{"formula": "Co2InSb", "sg": "C2/m", "case": "-4.5% biaxial strain in the (100) plane", "xc": "GGA-PBEsol", "lattice parameter a [angstrom]": 12.83, "lattice parameter b [angstrom]": 3.955, "lattice constant c [angstrom]": 4.874, "ρ [g/cm^3]": 9.632, "mean nearest-neighbour distance [angstrom]": 2.480, "smallest first-neighbour distance of antimony [angstrom]": 2.471}
{"formula": "K₆Se₄Zn", "sg": "P6₃mc", "xc": "r²SCAN", "cell volume per atom [Å^3/atom]": 32.3}